An ordered monolayer of C6H6O (R-OH → RO* + ½ H2, R = phenyl) on bare (110)-oriented RuAl surface (coverage 3.19 molecules nm⁻², 2 per surface cell) was studied in r²SCAN+rVV10 on rev-vdW-DF2 geometries (remark: not checked against measurements; r2SCAN+rVV10's magnetism here may be an artefact; a ring has leant over, and binds through its carbons), where its reaction energy per molecule (from the uncoated surface and the gas, negative if favourable) equals -1.58 eV.

An ordered monolayer of the carboxylic acid C12H25NO2 (R-COOH → RCOO* + ½ H2, R = 11-aminoundecyl) on clean platinum (111) surface (coverage 4.28 molecules nm⁻², 2 per surface cell) was studied in rev-vdW-DF2 (remark: not checked against measurements), where its reaction energy per molecule (from the uncoated surface and the gas, negative if favourable) equals -1.19 eV, its reaction energy per area (from the uncoated surface and the gas, negative if favourable) equals -5.1 eV/nm² and its work function of the uncoated surface equals 5.98 eV.

An ordered monolayer of the amine C4H11N (R-NH2 → RNH2*, R = butyl) on clean wz-ZnO(10-10) surface (coverage 4.47 molecules nm⁻², 3 per surface cell) was studied in rev-vdW-DF2 (remark: not checked against measurements), where its reaction energy per molecule (from the uncoated surface and the gas, negative if favourable) equals -1.53 eV and its reaction energy per area (from the uncoated surface and the gas, negative if favourable) equals -6.8 eV/nm².

An ordered monolayer of the carboxylic acid C7HF5O2 (R-COOH → RCOO* + ½ H2, R = pentafluorophenyl) on clean nickel (111) surface (coverage 2.75 molecules nm⁻², 1 per surface cell) was studied in rev-vdW-DF2 (remark: not checked against measurements), where its reaction energy per molecule (from the uncoated surface and the gas, negative if favourable) equals -1.16 eV, its reaction energy per area (from the uncoated surface and the gas, negative if favourable) equals -3.2 eV/nm² and its work function of the uncoated surface equals 5.36 eV.